r²SCAN run on HfB2 in P6/mmm, Cl diffusing interstitially, highest-energy TS for 3D migration, Cl neighbors: 2 B finished: vibrational energy ħω of Cl in the fixed host (lower of two modes across the path) = 70 meV, vibrational energy ħω of Cl in the fixed host (higher of two modes across the path) = 71 meV